We ran PBEsol on HSE06 geometries on V_Y–Ge_Y in cubic Y2O3 (charge -1, spin 1/2, on the Y site with 6 O at a mean 2.28 Å and the Y site with 6 O at a mean 2.28 Å, about C1 symmetry, nucleus: Y with 6 O at 2.24 to 2.33 Å, 5.05 Å from the atom with the most spin) (remark: this charge is never the stable one) and found that its net spin within the atom's Voronoi cell is 0.002 electrons.
We ran DD-PBE0 on r2SCAN geometries on interstitial Ag in amorphous La2O3 (net charge 0, mean of the cells) (remark: not checked against measurements; a learned potential made the glass; the glass settles at the lowest site, which raises the barrier; charge or spin leaves the guest in some cells) and found that its overall barrier to travel 10 Å from the most stable position is 2.30 eV.
When cubic SrTiO3 (Pm-3m) with a 1.23% F fraction on the O sublattice (6.2×10²⁰ cm⁻³) (periodically repeated neutral dopants, lattice constants fixed at the undoped r2SCAN values, no SOC) is calculated with TASK on r2SCAN geometries (remark: not checked against measurements; forms that distort the whole host were lower), the zone-folding-corrected Fermi velocity ratio vF(doped)/vF(undoped band) is 0.98, the spectral weight of the band crossing EF after unfolding is 99 %, the F-projected weight of the band at EF is 0.0 % and the site-projected band weight at the Fermi surface (replaced atom, before doping) is 0.0 %.
We ran DFT-PBEsol on zinc-blende-type AlN alloyed with Ga and Y at cation fractions of 8.33% and 8.33%, respectively (fully relaxed, single Al40Ga4Y4N48 SQS) (remark: not checked against measurements) and found that its relative energy (wurtzite phase = 0) is 48.6 meV per formula unit.
We ran LAK on r2SCAN geometries on an O atom (bonded to 4 In; 3.65 Å from the defect) at an O vacancy (charge +2; the missing O was bonded to 4 In; nearest metals In at 2.1 Å, In at 2.2 Å, In at 2.4 Å, In at 2.6 Å and In at 3.5 Å) in amorphous In-Ga oxide (In:Ga = 3:1) (remark: such values missed their lab check; a learned potential made the glass; the structure isn't a minimum in HSE06; the sign means little, as η is near 1) and found that its C_Q(¹⁷O) is -1.74 MHz.
When an O atom (bonded to 2 In and 1 Ga; 3.63 Å from the defect) at interstitial H (charge -1; as H on metal; nearest metals Ga at 1.6 Å, In at 1.9 Å, Ga at 2.9 Å, Ga at 3.3 Å and In at 3.6 Å) in In-Ga-O in the amorphous phase (In:Ga at. ratio 1:2) is calculated with DFT-r2SCAN (remark: such values missed their lab check; a learned potential made the glass; usually not the lowest form at this charge), the C_Q(¹⁷O) is 5.20 MHz and the electric field gradient asymmetry parameter is 0.11.
We ran optB88-vdW//rev-vdW-DF2 on the reaction MoBr4* + H* → MoBr3* + HBr* on Mo/Si-terminated tetragonal MoSi2(110) (remark: this method puts whole depositions too far uphill) and found that its energy change of the surface reaction, each species adsorbed on its own is 1.62 eV.
We ran DFT-r2SCAN on B on Si's site with added H near the interface of pseudomorphic Si0.75Ge0.25 on Si(001) (Si side of interface 1, d = 7.5 Å) (remark: one site in one model; a metastable level in HSE06; the passivant doesn't stay bonded at the defect; the same calculation in HSE06 missed its lab check) and found that its trap energy ET − EV for the -1/-2 transition, with respect to the Si0.75Ge0.25 valence band is 0.26 eV.
We ran DFT-r2SCAN on N_S–N_S in molybdenite (MoS2) (P63/mmc) (2H polytype, at the measured lattice, charge 0, D3h symmetry, local vibrational mode: the 3rd highest of 4, 2-fold degenerate) (remark: the structure may be metastable in r2SCAN) and found that its mode kinetic energy fraction on the second of the defect's two N atoms is 0.49 and its fractional contribution of one of the defect's two nitrogen atoms to the kinetic energy of the mode is 0.48.
When the reaction N-Al(NH2)(OiPr)* + NH3 → N-Al(NH2)2* + iPrOH (co-reactant's ligand exchange; following N-H* + AlMe2(OiPr) → N-AlMe(OiPr)* + CH4 and then N-AlMe(OiPr)* + NH3 → N-Al(NH2)(OiPr)* + CH4; the grafted Al is bonded to one N and two NH2 of the surface) on β-Si3N4(0001) terminated with 6.0 NH2 and 6.0 NH groups per nm² (simulation cell of area 1.50 nm²) is calculated with rev-vdW-DF2//r2SCAN+rVV10 (remark: r2SCAN+rVV10 missed its lab check on barriers), the ΔETS (vs. separated reactants) is 1.02 eV and the activation barrier for the reverse reaction, starting from the adsorbed products is 0.82 eV.
When Si on La's site next to Y on La's site in hexagonal La2O3 (P-3m1) (in its lowest form at each charge) is calculated with DFT-r2SCAN (remark: not checked against measurements), the minimum eigenvalue of the elastic dipole tensor P(q = +1), electron chemical potential at the VBM (positive for a defect that expands the host) is -19.7 eV, the intermediate principal value of the elastic dipole tensor (positive = expansive) for charge state +1, Fermi level at the VBM is -17.7 eV and the P_max(q = +1, EF = E_VBM), largest eigenvalue of the elastic dipole tensor (positive = expansion) is 2.1 eV.
When Al(CH3)2ClF* → Al(CH3)2Cl* + F* on D0₂₃-ZrAl3(110), Al-terminated is calculated with harmonic transition-state theory on rev-vdW-DF2 (remark: this method missed its lab check on barriers), the log10 of the forward rate coefficient in s⁻¹ at 200 °C is 3.2, the log10 of the forward rate coefficient in s⁻¹ at 300 °C is 4.9, the log10 of the forward rate coefficient in s⁻¹ at 400 °C is 6.1 and the 300 °C reverse rate constant per site at unit coverages, log10(k/s⁻¹) is 6.3.
We ran DFT-PBEsol on randomly distributed W_Cu substitutional defects in Cu (Fm-3m) (2.9 defects per 100 lattice sites) and found that its r.m.s. atomic displacement √⟨u²⟩ relative to the lattice sites is 0.04 Å and its maximum principal strain of any cell against the equal-volume ideal crystal, uncertainty up to 2 percentage points is 0.6 %.
When an ordered monolayer of the phosphonic acid C12H27O3P (R-PO(OH)2 → RPO3H* + ½ H2, R = dodecyl) on clean ruthenium (10-10) surface (coverage 4.36 molecules nm⁻², 1 per surface cell) is calculated with rev-vdW-DF2 (remark: not checked against measurements), the monolayer formation energy per molecule from the uncoated substrate and the vapor (negative values favorable) is -3.33 eV, the grafting energy per unit area from the vapour onto the ungrafted surface (negative = favourable) is -14.5 eV/nm² and the work function Φ of the uncoated substrate is 5.11 eV.
We ran r2SCAN+rVV10 on (Y, W) co-doped anatase TiO2 (2 Y_Ti + 1 W_Ti in 16 f.u.) (most stable configuration found, fully relaxed cell, P1 symmetry, ideal anatase axes with a ≤ b) (remark: not checked against measurements; includes local shifts around the defects) and found that its average Ti polar off-centering along a is 0.021 Å, its average polar shift of Ti in the b direction is 0.013 Å and its mean polar displacement Δ_Ti along c is 0.002 Å.
We ran LAK ΔSCF on r2SCAN geometries on a Zn atom (neighbours O at 1.94, 1.99, 2.00 and 2.02 Å; nearest metal Zn at 3.04 Å; 2.17 Å from the defect) at an O vacancy (charge +2; the missing O was bonded to 2 Ga and 2 Zn; nearest metals Ga at 2.1 Å, Zn at 2.2 Å, Zn at 2.3 Å, Ga at 2.4 Å and In at 3.4 Å) in a-InGaZnO4 (cooling rate 3 K/ps) (remark: not checked against measurements; a learned potential made the glass; without the cell's charged background, about 0.2 eV higher per unit of positive charge) and found that its Zn 2p XPS binding energy shift vs. the mean over Zn atoms in the defect-free film is 0.20 eV.
We ran HSE06 ΔSCF on r2SCAN+rVV10 geometries on an O atom (in C8H19HfO3; bonded to C and Hf, and to Hf of the surface) of the adsorbed product of the step O-Hf(OtBu)3* + H2O → O-Hf(OH)(OtBu)2* + tBuOH (earlier: Hf(OtBu)4 binds at O-H and loses OtBu as tBuOH) on OH-terminated m-HfO2(-111) (terminal OH: 2.3 nm⁻², bridging OH: 2.3 nm⁻²) (adsorbed at an areal density of 0.76/nm²) (remark: not checked against measurements; the product may have lower forms) and found that its core-level O 1s binding-energy shift (relative to O bonded to C and Hf in gaseous Hf(OtBu)4) is 0.54 eV.
When a Ge_Se center in Zn4SeS3 (P-43m) (ordered alloy, at the chemical-potential limit that minimizes the defect formation energy, μ_Ge = 0 eV and μ_Se = -1.7 eV referenced to the elements) is calculated with r2SCAN with HSE06 band edges (remark: not checked against measurements), the formation energy E_f of the defect with charge +3 for a Fermi level at the top of the valence band is 0.90 eV, the formation energy E_f of the defect with charge +2 for a Fermi level at the top of the valence band is 1.18 eV, the formation energy E_f of the defect with charge +1 for a Fermi level at the top of the valence band is 1.47 eV, the formation energy E_f of the defect with charge 0 for a Fermi level at the top of the valence band is 2.50 eV, the formation energy E_f of the defect with charge -1 for a Fermi level at the top of the valence band is 4.21 eV and the formation energy E_f of the defect with charge -2 for a Fermi level at the top of the valence band is 6.64 eV.
When a Ru_Si center in zinc-blende SiC (3C polytype, charge +1, spin 1/2, about D2d symmetry, nucleus: Ru with 4 C at 1.96 Å, part of the defect and with the most spin) is calculated with r2SCAN on HSE06 geometries, the net spin within the atom's Voronoi cell is 0.651 electrons.
We ran DFT-r2SCAN on Pt migration by the interstitial mechanism in zinc-blende GaAs (F-43m) (path: the lowest for long-range travel, charge 0) (remark: this method missed its lab check) and found that its migration energy Em at ΔV/V0 = -1.5% (hydrostatic) is 0.564 eV, its migration energy Em at ΔV/V0 = +1.5% (hydrostatic) is 0.585 eV, its lowest migration barrier over all orientations under -2% biaxial strain in the (001) plane is 0.534 eV, its lowest migration barrier over all orientations under +2% biaxial strain in the (001) plane is 0.526 eV, its Em under [110] uniaxial stress at -1% strain (most favourable orientation) is 0.546 eV and its Em under [110] uniaxial stress at +1% strain (most favourable orientation) is 0.565 eV.
We ran PBE0-D3(BJ)/SMD//B3LYP-D4 on the aqueous cleavage of the Si-Si bond of Si(OH)-Si at a corner of a ten-atom cage cut from silicon and capped with H, as on a (111) face (a cluster model of silicon) by water (helped by H3PO4) (microsolvated by 3 extra waters, 1 mol/L etchant, associative route) (remark: this method missed its lab check; in ωB97M-V/SMD it lies below a neighboring minimum, so is no barrier from that side) and found that its ΔG(TS3, 2 H transfers) vs. separated reactants at 25 °C is 92.4 kJ/mol.
When a surface W atom (bonded to 10 W, and to Br of the adsorbate; level with the adsorbate-free surface's top heavy atom; one of 6 alike) beside reacted Br2 (split into 2 × Br (on W)) on bare W(110) surface (adsorbed at an areal density of 0.88/nm²) is calculated with r2SCAN+rVV10 (remark: other products may be lower), the min. W-W bond distance is 2.69 Å, the longest W–W bond length is 3.17 Å and the d(W–Br_ads) is 2.64 Å.
When a Cl atom (in Cl4W; bonded to W, and to 2 Co of the surface; Cl-W 2.40 Å, Cl-surface Co 2.53 to 2.61 Å) of reacted WCl6 (split into Cl4W (on Co) and 2 × Cl (on Co)) on bare Co(0001) surface (adsorbed at an areal density of 1.19/nm²) is calculated with RPBE ΔSCF on r2SCAN+rVV10 geometries (remark: not checked against measurements; other products may be lower), the Cl 2p3/2 binding energy shift relative to Cl bonded to W in gas-phase WCl6 (work function of the adsorbate-free surface added) is -1.95 eV.
We ran rev-vdW-DF2 on the band of the antisymmetric Hf-Cl stretch of Cl bonded to Hf (mixed with the motion of the slab's own bonds; 2 modes per cell) at the reacting site after the step O-H* + HfCl4 → O-HfCl3* + HCl on Si0.5Ge0.5(100) dimer row with OH on Si and H on Ge in every dimer, alternating side to side (simulation cell of 1.2 nm²) (remark: one random arrangement of the alloy; the product may have lower forms; less sure, as it couples to atoms that were held) and found that its intensity-weighted average harmonic wavenumber is 377 cm^-1.